{"compound": "ordered Ge0.5SiSn0.5C", "space_group": "No. 156", "system": "neutral antisite Si on the Sn sublattice (Si_Sn), 24-atom cell, from the pure elements", "method": "MS2", "remark": "doubtful: it includes the strain energy of another functional's geometry", "defect formation energy [eV]": -0.85}
{"compound": "MoN4NbTi2", "space_group": "No. 156", "system": "neutral vacancy on the N sublattice (V_N) (next to 3 Nb and 3 Ti), 32-atom cell, from the pure elements", "method": "PET-OMat-S (machine-learned potential)", "defect formation energy [eV]": 3.20}
{"compound": "inverse spinel MgGa2O4", "space_group": "Imma", "system": "neutral Mg vacancy, 28-atom cell, from the pure elements", "method": "DFT (PBE)", "remark": "doubtful: it includes the strain energy of another functional's geometry", "defect formation energy [eV]": 8.32}
{"compound": "BN2Na3", "space_group": "No. 14", "system": "neutral vacancy on the B sublattice (V_B), 24-atom cell, from the pure elements", "method": "r2SCAN meta-GGA", "defect formation energy [eV]": 5.13}
{"compound": "AlB2Fe2 MAB phase", "system": "neutral antisite Fe on the Al sublattice (Fe_Al), 25-atom cell, from the pure elements", "method": "rSCAN", "remark": "doubtful: it includes the strain energy of another functional's geometry", "defect formation energy [eV]": 0.33}
{"compound": "ordered CsCd0.5Hg0.5F3", "space_group": "No. 225", "system": "neutral vacancy on the Cs sublattice (V_Cs), 30-atom cell, from the pure elements", "method": "SevenNet-l3i5 (machine-learned potential)", "defect formation energy [eV]": 4.90}
{"compound": "BiCuOTe", "space_group": "No. 129", "system": "neutral antisite Te on the Bi sublattice (Te_Bi), 32-atom cell, from the pure elements", "method": "SCAN", "remark": "doubtful: it includes the strain energy of another functional's geometry", "defect formation energy [eV]": 1.70}
{"compound": "ordered TaAs0.5P0.5", "space_group": "No. 44", "system": "neutral vacancy on the As sublattice (V_As), 36-atom cell, from the pure elements", "method": "r2SCAN meta-GGA", "defect formation energy [eV]": 4.10}
{"compound": "NiAs-type STi", "system": "neutral vacancy on the S sublattice (V_S), 36-atom cell, S-rich", "method": "DFT (PBEsol)", "defect formation energy [eV]": 4.32}
{"compound": "SeTe2Zn3", "space_group": "No. 156", "system": "neutral antisite Se on the Te sublattice (Se_Te) (site 2 of 4), 36-atom cell, from the pure elements", "method": "r2SCAN meta-GGA", "remark": "doubtful: it includes the strain energy of another functional's geometry", "defect formation energy [eV]": -0.64}
{"compound": "AlC2Nb3", "space_group": "No. 194", "system": "neutral antisite Nb on the Al sublattice (Nb_Al), 48-atom cell, from the pure elements", "method": "DFT (PBEsol)", "defect formation energy [eV]": 1.70}
{"compound": "MoNbS2Se2", "space_group": "No. 156", "system": "neutral antisite Nb on the Mo sublattice (Nb_Mo), 24-atom cell, from the pure elements", "method": "r2SCAN+D3(BJ)-ATM", "defect formation energy [eV]": -0.81}